Calculated properties

Compound & Space group & System & Theory & Remark & Result \\
\hline
MnZn3 & P4/mmm, no. 123 & ε_biax = +2.25% in the (100) plane & PET-OMat-S (machine-learned potential) & doubtful & energy relative to the unstrained cell 5.628 meV/atom; mean in-plane stress, positive in tension 2.682 GPa \\
BaVBi2 & I4/mmm & - & SevenNet-l3i5 (machine-learned potential) & - & bulk modulus 36 GPa \\
BN (boron nitride) & - & 2D sheet, +2% in-plane biaxial strain & PET-OMat-S (machine-learned potential) & without LO-TO splitting & highest zone-center phonon 1234 cm-1 \\
ordered TiNCl0.5Br0.5 & Pmm2, no. 25 & - & PBE+D3(BJ) & doubtful & hole mass (harmonic mean over directions) 0.293 m_e \\